Relaxed structures from a DFT study of In on B's site at the B core of the 90° Shockley partial in BAs (F-43m)

They can include metastable forms and reference structures, such as a clean host or a free molecule. Learned potentials proposed many of the starting structures, and made any amorphous part.

The defect in the dipole's cell (As288B287In), relaxed in r2SCAN:
576
Lattice="16.5858 -16.6472 0.0114 18.557 16.6472 -0.0169 0 0 13.5337" pbc="T T T"
As 17.324 -14.204 0.022
B 19.233 -13.49 0.021
As 13.29 -11.449 0.018
As 19.151 -11.419 0.015
B 15.242 -10.742 0.018
B 21.065 -10.691 0.009
As 9.286 -8.679 0.02
As 15.21 -8.661 0.014
As 21.04 -8.641 0.007
B 11.267 -7.976 0.004
B 17.167 -7.967 0.013
As 17.19 -5.891 0.013
As 22.99 -5.911 0.002
B 24.935 -5.256 0.019
B 7.205 -5.218 0.019
B 13.289 -5.188 0.011
B 19.152 -5.2 0.008
As 6.899 -3.165 0.03
As 24.968 -3.206 0.029
As 13.382 -3.103 0.012
As 19.237 -3.127 0.009
B 3.191 -2.426 0.027
B 15.382 -2.42 0.01
B 21.205 -2.446 0
As 15.58 -0.344 0.023
B 0.978 0.355 0.031
B 17.563 0.35 0.004
As 17.791 2.421 0.008
As 29.997 2.375 0.017
As 12.056 2.548 0.018
As 6.448 2.551 0.001
B 25.823 3.015 0.036
B 19.779 3.114 0.006
B 31.939 3.124 0.011
B 13.996 3.173 0.005
As 25.848 5.133 0.017
As 14.073 5.226 0.006
As 19.882 5.186 0.006
B 27.841 5.844 0.007
B 16.016 5.9 0.004
B 21.861 5.863 0.01
As 21.889 7.943 0.008
As 10.25 7.983 -0.009
As 16.049 7.961 0.005
B 12.19 8.64 0.013
B 23.851 8.623 0.013
B 17.989 8.657 0.003
As 12.182 10.677 0.031
As 17.97 10.728 0.002
As 23.826 10.704 0.008
B 14.102 11.373 -0.005
B 19.906 11.43 0.003
As 19.821 13.508 0.002
B 15.936 14.178 -0.007
B 26.908 -2.582 0.108
As 2.978 -0.333 0.061
B 6.655 0.486 0.066
B 11.593 0.556 0.294
As 27.212 -0.587 0.41
B 9.93 0.617 0.979
As 29.489 -0.557 1.545
As 9.328 2.582 1.536
B 7.358 5.978 1.641
As 14.407 -14.217 1.711
B 16.332 -13.502 1.713
As 16.239 -11.431 1.708
As 22.031 -11.376 1.696
B 12.261 -10.792 1.709
B 18.173 -10.73 1.706
As 12.246 -8.685 1.705
As 18.141 -8.659 1.703
As 23.931 -8.641 1.676
B 8.293 -7.966 1.714
B 14.221 -7.978 1.709
B 20.081 -7.957 1.7
B 25.875 -7.999 1.694
As 25.875 -5.972 1.704
As 14.248 -5.885 1.712
As 20.101 -5.894 1.7
As 8.295 -5.84 1.708
B 10.337 -5.206 1.709
B 16.228 -5.197 1.708
B 22.05 -5.214 1.696
As 16.318 -3.117 1.713
As 22.119 -3.148 1.697
B 29.7 -2.582 1.696
B 24.069 -2.489 1.713
B 12.502 -2.383 1.744
B 18.301 -2.426 1.701
As 18.487 -0.353 1.691
As 24.239 -0.406 1.682
B 20.487 0.343 1.667
B 33.227 0.345 1.684
B 14.697 0.361 1.727
As 14.897 2.437 1.701
As 20.743 2.411 1.69
As 3.63 2.462 1.707
B 28.871 2.981 1.705
B 16.86 3.124 1.7
B 22.779 3.075 1.693
B 5.498 3.225 1.694
B 11.184 3.321 1.681
As 28.829 5.117 1.697
As 16.96 5.195 1.697
As 22.855 5.164 1.697
As 11.208 5.321 1.688
B 24.858 5.83 1.719
B 13.144 5.941 1.696
B 18.921 5.887 1.697
As 24.874 7.948 1.706
As 13.159 7.975 1.703
As 18.958 7.963 1.697
B 15.088 8.658 1.697
B 20.915 8.655 1.698
As 15.07 10.711 1.697
As 20.896 10.739 1.699
B 16.989 11.418 1.694
B 22.847 11.448 1.703
As 16.911 13.485 1.688
B 18.817 14.199 1.694
As 18.611 16.29 1.698
B 27.804 -5.319 1.754
As 27.8 -3.292 1.798
As 4.178 -3.106 1.752
B 6.105 -2.369 1.768
As 12.732 -0.293 1.773
B 3.947 0.382 1.77
As 26.738 2.314 1.776
As 10.537 -3.146 1.856
As 6.008 -0.254 1.858
B 26.195 0.285 1.937
As 9.839 -0.244 3.023
As 32.275 -0.386 3.343
B 23.306 0.307 3.344
B 30.234 0.309 3.317
B 8.343 3.294 3.25
As 8.326 5.312 3.312
As 17.328 -14.204 3.405
B 19.236 -13.488 3.407
As 13.285 -11.457 3.399
As 19.15 -11.422 3.398
B 15.239 -10.749 3.399
B 21.067 -10.708 3.393
As 9.283 -8.691 3.405
As 15.211 -8.668 3.398
As 21.038 -8.656 3.39
B 11.268 -7.995 3.411
B 17.167 -7.971 3.395
B 22.97 -7.975 3.375
As 11.289 -5.9 3.409
As 17.192 -5.896 3.396
As 22.976 -5.937 3.384
B 24.917 -5.314 3.389
B 13.28 -5.179 3.413
B 19.151 -5.2 3.392
B 7.305 -5.115 3.405
As 24.932 -3.296 3.396
As 30.637 -3.21 3.408
As 13.393 -3.078 3.448
As 19.236 -3.129 3.39
As 7.293 -2.98 3.392
B 3.154 -2.435 3.422
B 15.393 -2.413 3.426
B 21.196 -2.442 3.385
B 9.447 -2.313 3.358
As 21.354 -0.368 3.371
As 2.956 -0.34 3.417
As 15.564 -0.336 3.442
B 0.985 0.357 3.393
B 11.784 0.396 3.438
B 17.571 0.354 3.409
As 17.798 2.425 3.392
As 23.714 2.364 3.414
As 29.965 2.382 3.377
As 12.024 2.484 3.368
As 6.464 2.566 3.387
B 13.974 3.141 3.389
B 19.79 3.116 3.385
B 31.926 3.112 3.378
As 25.842 5.124 3.436
As 14.061 5.208 3.387
As 19.891 5.194 3.386
B 27.839 5.832 3.399
B 16.009 5.889 3.388
B 21.876 5.877 3.388
B 10.249 5.973 3.373
As 10.251 7.996 3.386
As 16.043 7.953 3.387
As 21.91 7.968 3.387
B 12.193 8.639 3.4
B 17.983 8.651 3.388
B 23.887 8.669 3.393
As 12.188 10.67 3.42
As 17.964 10.722 3.387
As 23.881 10.781 3.388
B 14.099 11.382 3.396
B 19.897 11.424 3.389
As 19.8 13.499 3.393
B 15.932 14.179 3.378
B 26.828 -2.593 3.505
B 25.813 3.006 3.478
B 6.914 0.566 3.686
As 26.517 -0.591 3.809
B 8.562 0.554 4.396
As 24.229 -0.562 4.928
As 9.183 2.523 4.92
B 33.216 0.342 5.047
B 7.367 5.965 5.027
As 14.392 -14.223 5.089
B 16.324 -13.51 5.094
As 16.234 -11.437 5.091
As 22.035 -11.382 5.088
B 12.288 -10.768 5.097
B 18.169 -10.736 5.089
As 12.266 -8.682 5.093
As 18.138 -8.666 5.086
As 23.934 -8.644 5.063
B 8.29 -7.971 5.095
B 14.232 -7.974 5.092
B 20.075 -7.965 5.081
B 25.872 -7.983 5.085
As 25.874 -5.954 5.095
As 14.258 -5.887 5.094
As 20.093 -5.907 5.082
As 8.292 -5.847 5.093
B 27.808 -5.305 5.123
B 16.237 -5.198 5.09
B 22.036 -5.235 5.074
B 10.283 -5.139 5.079
As 22.09 -3.188 5.075
As 4.215 -3.122 5.089
As 16.343 -3.12 5.099
As 10.3 -3.009 5.088
B 24.029 -2.575 5.072
B 29.657 -2.507 5.087
B 6.156 -2.37 5.085
B 12.361 -2.35 5.13
B 18.318 -2.424 5.089
As 29.478 -0.413 5.056
As 18.501 -0.35 5.092
B 20.479 0.35 5.072
B 3.838 0.372 5.118
B 14.582 0.371 5.144
As 14.884 2.44 5.089
As 20.732 2.42 5.083
As 3.634 2.462 5.085
B 16.858 3.121 5.082
B 22.749 3.099 5.084
B 28.953 3.083 5.097
B 5.518 3.219 5.085
B 11.124 3.177 5.055
As 11.172 5.236 5.06
As 16.96 5.195 5.08
As 22.847 5.181 5.085
As 28.88 5.169 5.086
B 13.117 5.899 5.079
B 18.924 5.886 5.079
B 24.845 5.856 5.103
As 13.144 7.949 5.087
As 18.961 7.962 5.079
As 24.871 7.963 5.089
B 15.081 8.636 5.079
B 20.919 8.654 5.08
As 15.069 10.69 5.078
As 20.9 10.737 5.077
B 16.986 11.414 5.077
B 22.852 11.443 5.079
As 16.91 13.486 5.076
B 18.818 14.198 5.08
As 18.622 16.29 5.061
As 27.796 -3.274 5.158
As 5.792 -0.285 5.168
As 12.499 -0.259 5.239
As 26.986 2.346 5.166
B 27.529 0.306 5.326
As 8.672 -0.266 6.407
B 9.14 -2.331 6.676
As 21.436 -0.376 6.728
As 32.35 -0.379 6.749
B 23.486 0.308 6.7
B 30.41 0.303 6.717
As 23.754 2.374 6.745
B 8.342 3.262 6.652
As 8.318 5.29 6.711
B 10.246 5.949 6.748
As 17.326 -14.206 6.787
B 19.236 -13.494 6.785
As 13.293 -11.459 6.785
As 19.152 -11.422 6.78
B 15.243 -10.747 6.785
B 21.066 -10.695 6.771
As 9.285 -8.683 6.787
As 15.215 -8.667 6.782
As 21.041 -8.643 6.771
B 11.264 -7.978 6.773
B 17.17 -7.97 6.779
B 22.975 -7.952 6.754
As 11.281 -5.868 6.758
As 17.196 -5.895 6.78
As 22.989 -5.908 6.767
B 24.935 -5.256 6.785
B 7.257 -5.17 6.783
B 13.277 -5.182 6.778
B 19.156 -5.199 6.775
As 24.968 -3.206 6.796
As 30.634 -3.227 6.763
As 7.19 -3.076 6.778
As 13.366 -3.091 6.779
As 19.25 -3.126 6.776
B 3.209 -2.428 6.794
B 15.38 -2.416 6.777
B 21.213 -2.445 6.767
As 2.982 -0.337 6.829
As 15.58 -0.34 6.789
B 0.98 0.353 6.798
B 6.736 0.397 6.839
B 17.565 0.353 6.77
As 17.793 2.425 6.775
As 29.996 2.373 6.784
As 6.486 2.494 6.768
As 12.06 2.554 6.788
B 25.823 3.014 6.803
B 19.783 3.119 6.773
B 31.94 3.117 6.777
B 13.998 3.176 6.774
As 25.848 5.133 6.785
As 14.073 5.227 6.774
As 19.887 5.194 6.773
B 27.841 5.842 6.774
B 16.017 5.902 6.772
B 21.87 5.876 6.777
As 10.249 7.979 6.757
As 16.049 7.962 6.772
As 21.903 7.961 6.775
B 12.188 8.637 6.78
B 17.99 8.658 6.77
B 23.874 8.654 6.78
As 12.18 10.676 6.797
As 17.972 10.729 6.769
As 23.857 10.752 6.774
B 14.1 11.372 6.762
B 19.908 11.431 6.77
As 19.83 13.508 6.77
B 15.929 14.177 6.761
B 26.908 -2.582 6.875
B 11.604 0.57 7.064
As 27.212 -0.588 7.177
B 9.949 0.566 7.762
As 10.311 -3.005 8.326
As 29.488 -0.557 8.312
As 9.319 2.552 8.286
As 23.928 -8.634 8.436
B 10.289 -5.134 8.418
B 12.412 -2.354 8.447
As 24.24 -0.406 8.449
B 20.49 0.345 8.433
B 33.226 0.344 8.45
B 5.505 3.212 8.443
B 11.174 3.309 8.448
B 7.354 5.99 8.394
As 14.408 -14.22 8.477
B 16.332 -13.503 8.478
As 16.24 -11.433 8.474
As 22.034 -11.382 8.451
B 12.264 -10.8 8.47
B 18.174 -10.731 8.471
As 12.249 -8.697 8.46
As 18.143 -8.66 8.469
B 8.293 -7.966 8.48
B 14.223 -7.981 8.471
B 20.082 -7.956 8.464
B 25.874 -7.998 8.458
As 25.874 -5.971 8.47
As 14.249 -5.887 8.469
As 20.103 -5.894 8.466
As 8.293 -5.839 8.469
B 27.804 -5.319 8.52
B 16.231 -5.198 8.468
B 22.051 -5.213 8.462
As 4.237 -3.1 8.489
As 16.333 -3.117 8.464
As 22.122 -3.148 8.465
B 29.698 -2.582 8.464
B 24.071 -2.489 8.481
B 6.2 -2.36 8.509
B 18.311 -2.426 8.46
As 18.491 -0.352 8.456
As 12.734 -0.282 8.532
B 3.954 0.38 8.531
B 14.7 0.365 8.491
As 26.738 2.313 8.543
As 14.9 2.441 8.468
As 20.745 2.413 8.456
As 3.633 2.46 8.469
B 28.871 2.979 8.472
B 16.862 3.126 8.467
B 22.78 3.077 8.459
As 28.83 5.115 8.463
As 16.962 5.197 8.464
As 22.857 5.167 8.464
As 11.2 5.312 8.456
B 24.859 5.833 8.485
B 13.139 5.936 8.463
B 18.924 5.891 8.464
As 13.156 7.971 8.47
As 18.962 7.966 8.463
As 24.877 7.954 8.472
B 15.086 8.655 8.463
B 20.921 8.662 8.464
As 15.068 10.709 8.463
As 20.906 10.746 8.463
B 16.987 11.417 8.459
B 22.861 11.458 8.466
As 16.908 13.484 8.45
B 18.813 14.198 8.453
As 18.608 16.289 8.462
As 27.798 -3.292 8.565
As 6.024 -0.255 8.629
B 26.195 0.284 8.705
As 9.845 -0.228 9.804
B 9.442 -2.303 10.014
B 8.327 3.329 9.984
B 21.066 -10.706 10.15
B 11.267 -7.99 10.139
B 22.969 -7.973 10.139
As 11.286 -5.89 10.115
As 13.394 -3.074 10.142
As 21.354 -0.368 10.138
As 32.275 -0.386 10.11
B 23.306 0.307 10.111
B 30.234 0.309 10.084
As 29.966 2.382 10.144
As 12.025 2.484 10.135
As 6.451 2.593 10.15
B 31.927 3.112 10.145
As 8.318 5.336 10.063
B 10.247 5.979 10.138
As 19.804 13.5 10.139
B 15.933 14.179 10.143
As 17.327 -14.203 10.168
B 19.234 -13.485 10.168
As 13.285 -11.457 10.164
As 19.15 -11.421 10.161
B 15.24 -10.749 10.164
As 9.283 -8.689 10.166
As 15.211 -8.668 10.162
As 21.037 -8.655 10.152
B 17.168 -7.971 10.16
As 17.192 -5.896 10.159
As 22.975 -5.936 10.151
B 24.917 -5.313 10.156
B 13.279 -5.175 10.158
B 19.152 -5.201 10.157
B 7.308 -5.11 10.171
As 24.932 -3.296 10.164
As 30.637 -3.21 10.174
As 19.237 -3.129 10.155
As 7.3 -2.973 10.178
B 3.159 -2.433 10.155
B 15.395 -2.413 10.15
B 21.196 -2.442 10.152
As 2.953 -0.337 10.175
As 15.568 -0.337 10.2
B 0.983 0.358 10.154
B 11.793 0.397 10.207
B 17.573 0.354 10.173
As 17.8 2.425 10.158
As 23.715 2.364 10.181
B 25.813 3.006 10.244
B 13.975 3.142 10.156
B 19.791 3.116 10.152
As 25.843 5.125 10.202
As 14.061 5.208 10.154
As 19.892 5.194 10.153
B 27.839 5.834 10.164
B 16.009 5.889 10.154
B 21.877 5.878 10.154
As 10.251 8 10.151
As 16.043 7.953 10.153
As 21.911 7.97 10.154
B 12.194 8.641 10.166
B 17.984 8.652 10.154
B 23.888 8.672 10.16
As 12.188 10.671 10.187
As 17.965 10.723 10.151
As 23.883 10.784 10.155
B 14.1 11.383 10.162
B 19.898 11.425 10.15
B 26.828 -2.592 10.273
B 6.904 0.601 10.436
As 26.517 -0.591 10.576
B 8.552 0.654 11.117
As 10.513 -3.118 11.58
As 9.177 2.596 11.65
As 24.228 -0.562 11.696
As 22.027 -11.364 11.849
As 12.261 -8.667 11.846
As 23.934 -8.64 11.829
B 20.075 -7.966 11.847
As 14.255 -5.883 11.849
As 20.092 -5.908 11.849
B 10.324 -5.188 11.798
B 22.035 -5.237 11.843
As 22.088 -3.189 11.844
As 4.168 -3.12 11.831
B 24.027 -2.575 11.84
B 6.079 -2.363 11.835
B 12.452 -2.37 11.835
B 18.309 -2.425 11.849
As 29.479 -0.413 11.823
B 20.477 0.349 11.838
B 33.217 0.344 11.814
As 20.731 2.418 11.849
As 3.624 2.471 11.849
B 16.858 3.12 11.848
B 5.498 3.249 11.845
B 11.126 3.192 11.816
As 11.176 5.247 11.826
As 16.959 5.194 11.846
B 13.12 5.905 11.845
B 18.923 5.884 11.845
B 7.364 5.971 11.791
As 18.958 7.959 11.844
B 15.083 8.639 11.845
B 20.915 8.65 11.846
As 15.071 10.692 11.844
As 20.894 10.733 11.841
B 16.988 11.415 11.842
B 22.843 11.438 11.842
As 16.915 13.488 11.837
B 18.824 14.2 11.838
As 18.624 16.291 11.826
As 14.392 -14.221 11.856
B 16.324 -13.508 11.86
As 16.233 -11.435 11.858
B 12.286 -10.759 11.857
B 18.169 -10.734 11.855
As 18.136 -8.664 11.853
B 8.291 -7.967 11.861
B 14.23 -7.969 11.852
B 25.873 -7.981 11.852
As 25.874 -5.952 11.862
As 8.294 -5.841 11.856
B 27.809 -5.304 11.89
B 16.234 -5.197 11.851
As 27.798 -3.273 11.926
As 16.329 -3.12 11.85
B 29.659 -2.506 11.854
As 18.499 -0.351 11.858
As 5.773 -0.262 11.923
B 3.824 0.381 11.876
B 14.589 0.367 11.908
As 26.986 2.347 11.932
As 14.885 2.437 11.854
B 22.749 3.097 11.85
B 28.954 3.085 11.864
As 22.845 5.179 11.852
As 28.88 5.172 11.852
B 24.845 5.854 11.868
As 13.146 7.953 11.853
As 24.869 7.96 11.856
As 12.514 -0.272 11.995
B 27.529 0.307 12.093
As 8.562 0.036 13.121
B 8.332 3.275 13.421
B 22.977 -7.956 13.525
As 11.297 -5.873 13.524
As 30.639 -3.225 13.529
In 9.209 -2.292 13.495
As 21.433 -0.377 13.495
As 32.353 -0.378 13.516
B 23.484 0.307 13.467
B 30.412 0.304 13.484
As 23.753 2.374 13.512
As 8.316 5.299 13.479
B 10.248 5.954 13.515
